Computed values

| crystal | symmetry | system | method | remark | result |
|---|---|---|---|---|---|
| GaInAsSb | P3m1 | -0.75% biaxial strain parallel to (112̄0) | PBE0+SOC | - | energy relative to the unstrained cell 1.370 meV/atom; mean in-plane stress, positive in tension -0.994 GPa |
| Zr₂Zn₃Ga | Pmm2 | - | DFT (LDA) | - | calculated band gap 0.0 eV |
| Ga₃AlN₂Sb₂ | R3m | - | DFT-r2SCAN | - | energy of formation -0.1 eV per atom |
| SnPbGe₂Te₆ | P312 | +0.5% biaxial strain parallel to (0001) | HSE12s+SOC | - | calculated band gap 0.0 eV |
| InSnO2 | R-3m | - | SOGGA | - | energy of formation -1.3 eV per atom |
| MgCdSe₂ | Pmc2₁ | - | DFT-PBEsol | - | calculated band gap 1.5 eV |
| Mg₂ZnN₂ | I4/mmm | at 4 GPa | PET-OMat-S (machine-learned potential) | - | mean lattice thermal conductivity at 300 K 11.49 W/(m K); lattice thermal conductivity across the c axis at 300 K 11.58 W/(m K); lattice thermal conductivity along the c axis at 300 K 11.31 W/(m K); mean lattice thermal conductivity at 300 K with a single isotope of each element 12.04 W/(m K) |
| Pd₂CuZn₅ | I4/mmm | - | DFT-r2SCAN | - | volume 14 Å³ per atom |
| ZrMoS₃Te | P3m1 | at 4 GPa | SCAN+rVV10 | doubtful: a missing or small moment may come from starting with too little spin, or none | density of states within about 0.2 eV of the Fermi level 0.693 states/eV per atom; largest spin moment on one atom 0.000 μB |
| NaBaAgSnSe₄ | I4̄ | - | r2SCAN+rVV10 | - | volume 29 Å³ per atom |
| K₂RbSc₃Se₆ | Cm | - | DFT-PBEsol | - | elastic Debye temperature 277.8 K |
| Sr₄AsSbBr₂ | P2/m | - | DFT-r2SCAN | - | energy of formation -1.8 eV per atom |
| InGa₄Al₃As₈ | R3m | - | r2SCANh+SOC | - | calculated band gap 1.2 eV |
| HfZrN₂O | I4mm | - | DFT-PBEsol | doubtful | mean electron mass 0.32 electron masses |
| Hf3TiP4 | P3m1 | at 2.5 GPa | r2SCAN-L | - | density of states within about 0.2 eV of the Fermi level 0.304 states/eV per atom |
| MgZn₃Se₄ | P4̄m2 | - | SevenNet-l3i5 (machine-learned potential) | without LO-TO splitting | top optical phonon 303 cm⁻¹ |
| AlTe | R3̄m | - | r2SCAN+D3(BJ) | without LO-TO splitting | top optical phonon 445 cm⁻¹ |
| CdAg₅ | F4̄3m | - | DFT-r2SCAN | - | energy of formation 0.1 eV per atom |
| BaIn₂ | Imma | +1.5% biaxial strain in (001), no Poisson relaxation | MACE-MPA-0 (machine-learned potential) | - | lowest optical phonon at the zone centre (negative if imaginary) 49.80 cm⁻¹ |
| SrLaNi₂N₂ | P4̄m2 | - | PBEsol+DMFT | - | calculated band gap 0.0 eV |
| Fe₆ZnGe | P4/mmm | +0.8% biaxial strain parallel to (001) | DFT-PBEsol | - | lowest optical phonon at the zone centre (negative if imaginary) 160.2 cm⁻¹ |
| Cs3KPb4O6 | R3 | - | DFT (LDA) | - | energy of formation -1.5 eV per atom |
| ScPd₅Sb | P4/mmm | - | r2SCAN+D3(BJ) | - | volume 17 Å³ per atom |
| NaKInGaF₆ | F4̄3m | - | DFT-PBEsol | without LO-TO splitting | top optical phonon 523 cm⁻¹ |